Computed values

| compound | case | functional | remark | result |
|---|---|---|---|---|
| O-vacancy defect near the interface of an amorphous La<sub>2</sub>O<sub>3</sub> film on amorphous HfO<sub>2</sub> | within a-La<sub>2</sub>O<sub>3</sub>, 2.3 Å beyond interface 1, first shell of 4 La | r2SCAN | one site in one model; a metastable level in HSE06; the glass itself may hold the carrier; a lower electronic state wasn't relaxed; includes a wider rearrangement of the stack; the same calculation in HSE06 missed its lab check | thermodynamic charge-state transition energy (+1/0) measured from the valence band top of amorphous La<sub>2</sub>O<sub>3</sub> 3.06 eV |
| oxygen vacancy with incorporated hydrogen near the interface between amorphous La<sub>2</sub>O<sub>3</sub> and the amorphous SiO<sub>2</sub> beneath it | in the amorphous SiO<sub>2</sub>, 1.6 Å away from interface 1 | TASK | one site in one model; the passivant doesn't stay bonded at the defect; its depth differs with its charge; the same calculation in HSE06 missed its lab check | thermodynamic charge-state transition energy (+1/-1) measured from the valence band top of amorphous La<sub>2</sub>O<sub>3</sub> 3.26 eV |